Calculated properties

[LAK ΔSCF on r2SCAN geometries] monoclinic HfO2(001) between TaC(001) electrodes, Hf atom (bonded to 4 O at 2.02 to 2.18 Å and 1 C at 2.34 Å; 1.8 Å from the defect's centre; 2.4 Å into the monoclinic HfO2(001) from the electrode's outer plane) at an O vacancy (2.1 Å into the monoclinic HfO2(001) from the electrode's outer plane) in a stack (remark: atoms' shifts narrowly missed their lab check; one small model of the interface; the stack has a lower, rebuilt form; atoms move off their sites; the oxide's binding energies are probably too high): Hf 4f binding energy relative to gas-phase HfF4 (solid referenced to the Fermi level, gas to the vacuum level) = -8.95 eV